Computed values

hybrid DFT (HSE06) run on CaWO4 [P2/c] finished: calculated least direct gap = 5.13 eV
hybrid DFT (HSE06) run on orthorhombic TiSnO₄ [Cmmm] finished: calculated least direct gap = 3.43 eV
hybrid DFT (HSE06) run on CaGa2O4 [Pna21] finished: calculated least direct gap = 4.87 eV
hybrid DFT (HSE06) run on monoclinic BaSc₂F₈ [C2] finished: calculated least direct gap = 8.89 eV
hybrid DFT (HSE06) run on rhombohedral YCr(BO₃)₂ [R3̄] finished: calculated least direct gap = 5.18 eV
hybrid DFT (HSE06) run on In5As3Se3 [Pmm2] finished: calculated least direct gap = 0.86 eV, density = 5.24 g/cm³, energy above competing phases = 10 meV/atom
DFT (r2SCAN) run on orthorhombic LiNiMnO₄ [Imma] finished: calculated least direct gap = 0.71 eV
r²SCAN+U run on trigonal CoAs₂O₆ [P3̄1m] finished: calculated least direct gap = 3.25 eV